PBEsol predicts that Si₃CSn₂ (P3m1, trigonal) has a ΔHf of 0.6 eV/atom.
r2SCAN gives a sheet of TaSnTe4 (remark: doubtful: it includes the strain energy of another functional's geometry) a ΔHf of -0.2 eV/atom.
r2SCAN+rVV10 gives Pb3Hf2SnO9 (P4mm) (remark: doubtful: it includes the strain energy of another functional's geometry) a ΔHf of -2.5 eV/atom.
PBEsol gives SnO₂ (P3₂21, trigonal) a ΔHf of -1.4 eV/atom. Measurements on SnO2 (rutile, P42/mnm) find a formation enthalpy of -2.006 eV/atom.
PBE predicts that ZnIn₆SnN₈ (P3m1, trigonal) has a ΔHf of 0.1 eV/atom.
PET-OMat-S (machine-learned potential) gives GeZrN₂ (P4/mmm, tetragonal) a ΔHf of -0.6 eV/atom.
PET-MAD-S 1.6 (machine-learned potential) gives PdSe₂ (Pa3̄, cubic) (remark: doubtful: it includes the strain energy of another functional's geometry) a ΔHf of -0.3 eV/atom.
rev-vdW-DF2 predicts that orthorhombic PdS₂ has a ΔHf of -0.4 eV/atom. As measured, PdS2 (Pbca) has a formation enthalpy of -19.4 kcal/mol, or -0.28 eV/atom (298 K).
SevenNet-0 (machine-learned potential) gives a nanosheet of ordered HfS₀.₅Se₁.₅ a ΔHf of -1.4 eV/atom.
PBEsol gives Hf₃NbN₄ (Cmmm, orthorhombic) (remark: doubtful) a ΔHf of -1.7 eV/atom.
PBE predicts that PbZn5SeTe5 (P3m1) has a ΔHf of -0.4 eV/atom.
LDA gives LaLuGa₂O₆ (I4̄2m, tetragonal) (remark: doubtful: it includes the strain energy of another functional's geometry) a ΔHf of -3.0 eV/atom.
PBEsol gives LuTe (P6₃/mmc, hexagonal) a ΔHf of -1.2 eV/atom.
PBE predicts that Ga₃B₂P₃Sb₂ (R3m, rhombohedral) has a ΔHf of 0.0 eV/atom.
LDA predicts that MoAg (Cmmm, orthorhombic) has a ΔHf of 0.4 eV/atom.
PBE+U predicts that CaCr₃Ti₄O₁₂ (Im3̄, cubic) has a ΔHf of -3.1 eV/atom.